Computed values

We ran DFT (PBE) on the (010) surface of HfMo (space group Cmmm) (14.7 Å film) and found that its mean distance to the nearest neighbour is 2.775 Å, its distance between the film's outermost nuclei is 12.68 Å and its shortest distance between two atoms is 2.699 Å. When MoFeAl (space group I4mm) is calculated with MACE-MPA-0 (machine-learned potential), the lowest optical phonon at the zone centre (negative if imaginary) is 145.2 cm⁻¹. We ran r2SCAN meta-GGA on a substitutional Ga impurity at the Si site (10-fold site) in PdCuSi₂Ge₂ (space group R3m, no. 160) (1/8 substitution) and found that its density of states within about 0.4 eV of the Fermi level is 0.297 states/eV per atom. When a (110)-oriented surface of MnFePtNi (space group P4mm, no. 99) (11.4 Å thick layer) is calculated with DFT (PBEsol), the density of states within about 0.2 eV of the Fermi level is 0.814 states/eV per atom, the spin polarisation near the Fermi level is -40.54 % and the largest spin moment on one atom is 3.873 μB. We ran PET-OMat-S (machine-learned potential) on a substitutional Cl impurity at the Se site in a sheet of TiSSe (1/12 substitution) and found that its substitution energy is -1.17 eV. When a neutral Te vacancy (next to 2 Bi and 1 Sb) in a sheet of BiSbTe₃ (20-atom supercell) is calculated with DFT (PBEsol) (remark: doubtful), the ionization energy is 4.76 eV. When In₄B₄N₄AsP₃ (space group P3m1, no. 156) is calculated with DFT (PBEsol), the density is 5.396 g/cm³, the mean distance to the nearest neighbour is 1.819 Å, the lattice constant a is 6.726 Å, the lattice constant c is 5.706 Å, the mean distance from P to its 3 nearest neighbours is 2.052 Å and the mean distance from As to its 3 nearest neighbours is 2.145 Å. We ran r2SCAN meta-GGA on a (111)-oriented surface of L12 Fe₃Ge (8.4 Å thick layer) and found that its net magnetic moment is 1.92 μB/atom.